rev-vdW-DF2 gives the reaction cyclo[CCCCHCH(O)CH]* → cyclo[CCCCCH(O)CH]* + H* on Mo(110) (remark: not checked against measurements) a reaction energy relative to isolated adsorbed species, without coadsorbate interactions of -0.18 eV.
HSE06-D3//r²SCAN+rVV10 predicts that SiMe2Cl2 adsorbed on Si0.5Ge0.5(100)-(2×1), with one H on each dimer atom (coverage 0.82 per nm², intact) (remark: not checked against measurements; one random arrangement of the alloy) has an adsorption energy E_ads (negative = exothermic) of -0.48 eV.
DFT-r2SCAN gives Cu interstitial migration in cubic diamond (C) (path: the lowest for long-range travel, charge 0) (remark: a rival form or path lies close; this method missed its lab check) a migration energy E_m at ΔV/V_0 = -1.5% (hydrostatic) of 0.166 eV, a migration energy E_m at ΔV/V_0 = +1.5% (hydrostatic) of 0.253 eV, a diffusion barrier with -2% equibiaxial strain applied in the (001) plane (most favourable orientation) of 0.127 eV, a diffusion barrier with +2% equibiaxial strain applied in the (001) plane (most favourable orientation) of 0.294 eV, a lowest migration barrier over all orientations with uniaxial stress along [110] giving -1% strain of 0.240 eV and a lowest migration barrier over all orientations with uniaxial stress along [110] giving +1% strain of 0.280 eV.
DFT-r2SCAN predicts that orthorhombic Pca2_1 ZrO2:Ca (3.12% of cation sites) with compensating vacancies on 1.56% and additional uncompensated vacancies on 3.12% of the O sites (stress-free, one quasi-random Zr31CaO61 cell, single domain, axis 1 the long one and 3 along the polarization as counted from fluorite) (remark: not checked against measurements) has an e33 of -1.58 C m⁻², an e31 of -1.28 C m⁻², an e32 of -1.65 C m⁻², an e15 of -0.17 C m⁻² and an e24 of 0.68 C m⁻².
r²SCAN+rVV10//rev-vdW-DF2 predicts that HCO* on Ir(111) (remark: the same calculation in rev-vdW-DF2 missed its lab check) has a formation energy referenced to gas-phase CH4, H2O and H2 of 1.19 eV.
PBEsol on HSE06 geometries gives B_Ga–N_i in wurtzite GaN (P6_3mc, no. 186) (charge 0, spin 1/2, about Cs symmetry, nucleus: Ga with 4 N at 1.94 to 1.97 Å, 4.28 Å from the atom with the most spin, mean of 2 alike) a ⁶⁹Ga nuclear quadrupole coupling eQV_zz/h of 5.03 MHz and an integrated spin magnetization in the atom's Voronoi volume of 0.004 electrons.
r²SCAN+rVV10 gives a stack of α-In2Se3-type Ga2Se3 (fourfold side down), α-In2Se3-type Ga2Se3 (fourfold side up) and α-In2Se3-type Ga2Se3 (fourfold side up) (bottom to top) in AbBcA BaCcB CbAaC stacking (sites lettered from the bottom, anions in capitals) (remark: not checked against measurements) an E_VBM − E_vac(top) at 0.32 of the way from Γ to M of -3.833 eV, a layer 1 character of the valence-band maximum (bottom layer = 1) of 70 %, a layer 2 character of the valence-band maximum (bottom layer = 1) of 30 %, a layer 3 character of the valence-band maximum (bottom layer = 1) of 0.00 %, an E_CBM(M) − E_vac (top side) of -3.638 eV and a fraction of the CBM probability density in layer 1 from the bottom of 0.00 %.
LC-ωPBE-D3(BJ)/SMD//B3LYP-D4 with no outer waters and a literature proton hydration energy predicts that the aqueous-phase deprotonation reaction [Rh(OH)(H2O)5]²⁺ → [Rh(OH)2(H2O)4]⁺ + H⁺ (remark: the same calculation in ωB97M-V/SMD missed its lab check; the method's mean absolute error on like measurements is 4.1 log units) has a pK_a at 25 °C of 2.2.
HISS predicts that the Ca_Al defect in α-Al2O3 (R-3c, no. 167) (net spin 2 μB at charge +1 and 1 μB at charge 0) (remark: this method missed its lab check) has a (+/0) thermodynamic transition level above the valence band edge of 1.05 eV and a (+/0) thermodynamic transition level below the conduction band edge of 8.39 eV.
HSE06 ΔSCF gives an N atom (bonded to 3 Si at 1.71 to 1.78 Å; 1.8 Å from the defect's centre; 0.6 Å into the amorphous Si3N4 from the interface) at a Si dangling bond (backed by three N) (charge 0; spin moment 1 μB; 2.3 Å into the amorphous Si3N4 from the interface) in a stack of SiO2-covered Si3N4 (model 2) (remark: atoms' shifts narrowly missed their lab check; one small model of the interface; the mean of any spin-split line) a N 1s core-level shift relative to the same atom in the defect-free structure of -0.09 eV.
r²SCAN+rVV10 gives tetrakis(dimethylamido)zirconium adsorbed on a full inhibitor layer of aniline (bound by aniline → C6H6N* + ½ H2; 4.5 per nm²), less one molecule per cell, on clean TiN(100) (1.78 nm² cell) a shortest H(molecule)–H(inhibitor) distance of 2.19 Å, a Zr height of the precursor above the pristine layer's top heavy atom of 2.4 Å and a net QTAIM (Bader) charge of the adsorbed species of 0.01 e.
LAK on r²SCAN geometries gives an O atom (bonded to 1 In and 2 Ga; 2.77 Å from the defect) at an O vacancy holding one H (charge -1; as H on metal; the missing O was bonded to 1 In, 1 Ga and 2 Zn; nearest metals Zn at 1.8 Å, In at 2.0 Å, Ga at 2.2 Å, Zn at 2.3 Å and In at 3.4 Å) in amorphous InGaZnO4 (cooled at 270 K/ps) (remark: such values missed their lab check; a learned potential made the glass; it may ionize in a larger cell; metals trap two of the electrons, and in HSE06 such forms are almost never as stable as charge +1; includes a lasting rearrangement of the glass) a C_Q(¹⁷O) of 5.16 MHz.
r²SCAN+rVV10 gives single Ag atom on free-standing ML 1H-WSe2 with a pair of nearest-neighbour vacant Se columns (at the transition state for passing through) a vertical distance from the sheet midplane of 0.00 Å, a net Bader charge of Ag of -0.34 e, an Ag magnetic moment (Hirshfeld) of 0.08 μB, a spin moment of the whole cell (N↑ − N↓) of 1 μB, a nearest-neighbor Ag–W distance of 2.51 Å and an E_def(sheet) of 3.04 eV.
scalar-relativistic r²SCAN predicts that an isolated neutral Pd–Sn atom pair (lowest electronic state found, classical scattering by the repulsive part of the potential, by centre-of-mass energy) (remark: not checked against measurements) has a cross section for momentum transfer at an energy of 100 eV of 5.31 Å², a cross section for momentum transfer at an energy of 300 eV of 3.47 Å², a cross section for momentum transfer at an energy of 1000 eV of 1.94 Å² and a cross section for momentum transfer at an energy of 3000 eV of 1.06 Å².
DFT-r2SCAN predicts that the Cu adatom on Al/Cu-terminated D513 Cu2Al3(10-10) (ideal cut, lowest-energy termination) (remark: not checked against measurements; its lowest form is Cu on Al's site plus Al adatom; a lower form of the defect may exist; this ideal face wouldn't be stable in equilibrium) has a Vineyard attempt frequency across [010] of 1.0 THz and a size of the imaginary frequency along the reaction coordinate at the transition state, jump across [010] of 1.7 THz.
r²SCAN ΔSCF on r²SCAN+rVV10 geometries gives a surface Al atom (bonded to 3 N, and to Cl of the adsorbate; 1.7 Å below the adsorbate-free surface's top heavy atom) beside reacted HCl (split into Cl (on Al) and H (on F)) on AlN(0001) with a 3:4 ratio of adsorbed F to top-layer Al (coverage 1.00 per nm²) (remark: its lab check passed, but had no case like this; the slab has an unscreened polarization field; other products may be lower) a ΔBE_final(Al 2p3/2) vs. substrate peak of 0.16 eV.